DFT results

Task: estimate the HSEsol result for the (11-20) face of InAlPSb (P3m1, no. 156) (slab thickness = 6.5 Å).
Answer: ionization potential (IP) 5.61 eV

Task: estimate the PBE result for a sheet of 2H-WTe2 (P63/mmc) (1 layer).
Answer: ionization potential (IP) 4.76 eV